## Mo at the [1-10]-tilt Σ3 (112) coherent twin boundary in body-centered cubic W, occupying W lattice sites, 1.36 solutes per nm²
PBEsol + Landauer transport results
remark: the same calculation in r2SCAN missed its lab check on pure metals' clean boundaries; may not be converged
increase in resistance-area product over the clean boundary: -0.001 fΩ m²
area-normalized resistance: 0.962 fΩ m²
average electron reflection coefficient: 47.0 %
area-normalized Landauer conductance: 0.4885 ×10¹⁵ S/m²